First-principles data

According to r2SCAN, Ti$_2$V$_3$Fe (space group R$\bar{3}$m) has a logarithmic volume derivative of the magnetic moment of 24.3 and a bulk modulus of elasticity of 169 GPa.

At the r²SCAN+U+rVV10 level, NiTeF2 (space group R-3m) shows a logarithmic volume derivative of the magnetic moment of 0.00 and a bulk modulus of elasticity of 20.9 GPa.